gaseous AsOBr3 (name: tribromooxoarsenic) was studied in G0W0@ωB97X-D3(BJ)//ωB97X-D3(BJ), where its binding energy of occupied level 1 (counted from the highest, with levels of like energy grouped) equals 11.1 eV, its binding energy of occupied level 2 (counted from the highest, with levels of like energy grouped) equals 11.3 eV, its binding energy of occupied level 3 (counted from the highest, with levels of like energy grouped) equals 11.6 eV, its binding energy of occupied level 4 (counted from the highest, with levels of like energy grouped) equals 12.1 eV, its binding energy of occupied level 5 (counted from the highest, with levels of like energy grouped) equals 12.3 eV and its binding energy of occupied level 6 (counted from the highest, with levels of like energy grouped) equals 14.2 eV. Within G0W0@ωB97X-D3(BJ)//ωB97X-D3(BJ), gaseous CI2 (name: diiodomethylene) is found to have a binding energy of occupied level 1 (counted from the highest, with levels of like energy grouped) of 8.9 eV, a binding energy of occupied level 2 (counted from the highest, with levels of like energy grouped) of 9.7 eV, a binding energy of occupied level 3 (counted from the highest, with levels of like energy grouped) of 10.1 eV, a binding energy of occupied level 4 (counted from the highest, with levels of like energy grouped) of 11.7 eV, a binding energy of occupied level 5 (counted from the highest, with levels of like energy grouped) of 12.0 eV and a binding energy of occupied level 6 (counted from the highest, with levels of like energy grouped) of 13.1 eV. Within G0W0@ωB97X-D3(BJ)//ωB97X-D3(BJ), gaseous SiBr3I (name: tribromoiodosilane) is found to have a binding energy of occupied level 1 (counted from the highest, with levels of like energy grouped) of 10.2 eV, a binding energy of occupied level 2 (counted from the highest, with levels of like energy grouped) of 10.8 eV, a binding energy of occupied level 3 (counted from the highest, with levels of like energy grouped) of 11.3 eV, a binding energy of occupied level 4 (counted from the highest, with levels of like energy grouped) of 11.9 eV, a binding energy of occupied level 5 (counted from the highest, with levels of like energy grouped) of 13.5 eV and a binding energy of occupied level 6 (counted from the highest, with levels of like energy grouped) of 13.9 eV. gaseous ZnI2 (name: zinc diiodide) was studied in G0W0@ωB97X-D3(BJ)//ωB97X-D3(BJ), where its binding energy of occupied level 1 (counted from the highest, with levels of like energy grouped) equals 10.0 eV. gaseous Ru(C2Me2)(CO)3 (name: (2-butyne)tricarbonylruthenium) was studied in G0W0@ωB97X-D3(BJ)//ωB97X-D3(BJ) (remark: not checked against measurements), where its binding energy of occupied level 1 (counted from the highest, with levels of like energy grouped) equals 8.6 eV, its binding energy of occupied level 2 (counted from the highest, with levels of like energy grouped) equals 8.8 eV, its binding energy of occupied level 3 (counted from the highest, with levels of like energy grouped) equals 10.3 eV, its binding energy of occupied level 4 (counted from the highest, with levels of like energy grouped) equals 10.3 eV, its binding energy of occupied level 5 (counted from the highest, with levels of like energy grouped) equals 10.9 eV and its binding energy of occupied level 6 (counted from the highest, with levels of like energy grouped) equals 14.5 eV. Within G0W0@ωB97X-D3(BJ)//ωB97X-D3(BJ), gaseous AlF(OH) (name: fluoro(hydroxo)aluminium) (remark: not checked against measurements) is found to have a binding energy of occupied level 1 (counted from the highest, with levels of like energy grouped) of 9.1 eV, a binding energy of occupied level 2 (counted from the highest, with levels of like energy grouped) of 12.6 eV, a binding energy of occupied level 3 (counted from the highest, with levels of like energy grouped) of 13.1 eV, a binding energy of occupied level 4 (counted from the highest, with levels of like energy grouped) of 13.6 eV, a binding energy of occupied level 5 (counted from the highest, with levels of like energy grouped) of 15.0 eV and a binding energy of occupied level 6 (counted from the highest, with levels of like energy grouped) of 16.2 eV. Within G0W0@ωB97X-D3(BJ)//ωB97X-D3(BJ), gaseous MnBr(CO)2 (name: bromodicarbonylmanganese) (remark: not checked against measurements) is found to have a binding energy of occupied level 1 (counted from the highest, with levels of like energy grouped) of 7.1 eV, a binding energy of occupied level 2 (counted from the highest, with levels of like energy grouped) of 8.8 eV, a binding energy of occupied level 3 (counted from the highest, with levels of like energy grouped) of 9.6 eV, a binding energy of occupied level 4 (counted from the highest, with levels of like energy grouped) of 9.6 eV, a binding energy of occupied level 5 (counted from the highest, with levels of like energy grouped) of 9.9 eV and a binding energy of occupied level 6 (counted from the highest, with levels of like energy grouped) of 10.7 eV. Within G0W0@ωB97X-D3(BJ)//ωB97X-D3(BJ), gaseous ZrF2(NH2) (name: amidodifluorozirconium) (remark: not checked against measurements) is found to have a binding energy of occupied level 1 (counted from the highest, with levels of like energy grouped) of 7.1 eV, a binding energy of occupied level 2 (counted from the highest, with levels of like energy grouped) of 10.5 eV, a binding energy of occupied level 3 (counted from the highest, with levels of like energy grouped) of 13.4 eV, a binding energy of occupied level 4 (counted from the highest, with levels of like energy grouped) of 14.4 eV, a binding energy of occupied level 5 (counted from the highest, with levels of like energy grouped) of 14.8 eV and a binding energy of occupied level 6 (counted from the highest, with levels of like energy grouped) of 14.9 eV.